Calculated properties

compound & space group & case & functional & remark & result \\
\hline
PbAgCe & P6$_{3}$mc, No. 186 & (10$\bar{1}$0) facet, 8.4 Å thick film & r2SCAN meta-GGA & - & density of states N(E) averaged over approximately E$_{F}$ ± 0.2 eV 2.338 states/eV per atom; spin polarization near E$_{F}$ 86.55 %; maximum local spin moment 0.811 μB \\
GaInPd$_{2}$Ca & P4/nmm, No. 129 & (1 0 0) facet, 6.5 Å thick film & r2SCAN meta-GGA & - & work function 3.9 eV \\
AlZnSrBa & R3m, No. 160 & neutral barium on the strontium site, 28-atom simulation cell & HSE06 hybrid DFT & - & density of states N(E) averaged over approximately E$_{F}$ ± 0.4 eV 0.806 states/eV per atom \\
MoCoP$_{2}$ & P6$_{3}$/mmc, No. 194 & (11$\bar{2}$0) facet, 8.2 Å thick film & r2SCAN meta-GGA & - & work function 4.8 eV \\
IrRb$_{2}$O$_{2}$F$_{4}$ & C2/m, No. 12 & (1 1 0) facet, 20.7 Å thick film & HSE06 hybrid DFT & doubtful: the cells may be in different spin or electronic states, so their differences needn't come from the stated change & maximum local spin moment 0.433 μB \\
IrFe$_{5}$ & Cmmm, No. 65 & (1 0 0) facet, 4.0 Å thick film & r2SCAN meta-GGA & - & density of states N(E) averaged over approximately E$_{F}$ ± 0.2 eV 0.903 states/eV per atom; spin polarization near E$_{F}$ -62.82 %; maximum local spin moment 2.985 μB \\
Zr$_{2}$HfN & Cmc2$_{1}$, No. 36 & (1 0 0) facet, 8.0 Å thick film & HSEsol & - & work function 3.1 eV \\
TaMoN2 & P-3m1 & (11-20) surface, 8.6 Å film & DFT (PBEsol) & - & surface energy 2.7 J/m² \\
NiInO$_{3}$ & R3c, No. 161 & (11$\bar{2}$0) facet, 10.4 Å thick film & HSE06 hybrid DFT & - & maximum local spin moment 1.102 μB \\
Li$_{2}$O & Fm$\bar{3}$m, No. 225 & (1 1 0) facet, 4.9 Å thick film & HSE06 hybrid DFT & - & surface energy 1.0 J/m² \\
ordered In$_{0.4}$Al$_{0.6}$N & C2, No. 5 & gallium at the aluminum position (site 1 of 2), 1-in-9 replacement & HSE06 hybrid DFT & - & computed width of the largest electronic gap close to E$_{F}$ 2.909 eV; computed occupied-unoccupied gap 2.909 eV \\
In3SbS6 & P21/m & (010) surface, 5.8 Å film & DFT-LDA & - & VBM depth below vacuum 5.7 eV \\
Cu9Al4 & P-43m & neutral Cu vacancy (site 4 of 6), 52-atom cell & optB86b-vdW & - & density of states N(E) averaged over approximately E$_{F}$ ± 0.4 eV 0.210 states/eV per atom \\
Pt2Ag & P-3m1 & (10-11) surface, 13.6 Å film & DFT-LDA & - & density of states N(E) averaged over approximately E$_{F}$ ± 0.2 eV 1.057 states/eV per atom \\
WMoS2Te2 & Pm & - & r²SCAN+rVV10 & doubtful & electron effective mass 0.85 m0 \\
ZnCuIr$_{2}$ & P4mm, No. 99 & (1 1 0) facet, 5.7 Å thick film & BEEF-vdW & - & work function 5.2 eV \\
half-Heusler MnNiSb & - & palladium at the nickel position, 1-in-8 replacement & DFT (PBEsol) & - & substitutional energy 0.0 eV \\
Ga4NP2As & P-4m2 & S substituting for P, 1 in 8 & DFT (PBEsol) & - & substitutional energy -0.1 eV \\
Ga$_{2}$In$_{4}$As$_{3}$Sb$_{3}$ & P3m1, No. 156 & lead at the indium position (site 4 of 4), 1-in-12 replacement & r2SCAN meta-GGA & - & cell length a 4.408 Å; c-axis length 21.59 Å; mean distance between the dopant and its 4 nearest neighbours 2.836 Å; ΔV/V (per-atom volumes) 1.288 % \\
Pb$_{3}$MgS$_{4}$ & C2/m, No. 12 & antimony at the magnesium position, 1-in-6 replacement & TM & doubtful & substitutional energy 2.8 eV \\
ordered Ge$_{0.75}$Si$_{0.25}$ & Pm, No. 6 & neutral vacancy on the silicon sublattice (site 4 of 4), 64-atom simulation cell & HSE06 hybrid DFT & - & computed width of the largest electronic gap close to E$_{F}$ 0.315 eV; computed occupied-unoccupied gap 0.000 eV \\
GaAlCaB$_{2}$O$_{7}$ & R3c, No. 161 & - & WC & doubtful: it includes the strain energy of another functional's geometry & mixing enthalpy with respect to R$\bar{3}$c CaAl$_{2}$B$_{2}$O$_{7}$ and R$\bar{3}$c CaGa$_{2}$B$_{2}$O$_{7}$ -0.828 meV atom⁻¹ \\
NiNaAsO$_{4}$ & P$\bar{1}$, No. 2 & neutral vacancy on the oxygen sublattice (3-fold site), 42-atom simulation cell & HSE06 hybrid DFT & - & computed width of the largest electronic gap close to E$_{F}$ 3.461 eV; computed occupied-unoccupied gap 3.461 eV; total spin moment per cell 12 μB; maximum local spin moment 1.750 μB \\
Ta5W4Al & P4/mmm & - & DFT (PBEsol) & - & B$_{0}$ 238 GPa \\
SrPtGa3 & I4mm & - & rev-vdW-DF2 & - & density of states N(E) averaged over approximately E$_{F}$ ± 0.4 eV 0.428 states/eV per atom \\
MoTi$_{2}$HfN$_{4}$ & P2/m, No. 10 & - & PET-OMat-S (machine-learned potential) & - & Debye temperature from elastic constants 588.9 K \\
HfTiMoSi6 & P2 & Zr substituting for Hf, 1 in 4 & r2SCAN meta-GGA & - & density of states N(E) averaged over approximately E$_{F}$ ± 0.4 eV 0.271 states/eV per atom \\
Cs2HfCl4Br2 & C2/m & (100) surface, 19.1 Å film & DFT (PBEsol) & - & EA 2.4 eV \\
rock-salt BiGd & - & (0 0 1) facet, 12.6 Å thick film & r2SCAN meta-GGA & - & work function 4.0 eV \\
Ga$_{12}$AgY$_{3}$ & P4/mmm, No. 123 & neutral vacancy on the yttrium sublattice (site 2 of 2), 32-atom simulation cell & r²SCAN+D3(BJ)-ATM & - & density of states N(E) averaged over approximately E$_{F}$ ± 0.4 eV 0.354 states/eV per atom \\
K2CdGeSe4 & I-4 & (100) surface, 3.8 Å film & r2SCAN meta-GGA & - & surface energy 0.3 J/m² \\
CrOF$_{3}$ & P4$_{1}$, No. 76 & - & r²SCAN+rVV10 & - & maximum local spin moment 0.933 μB \\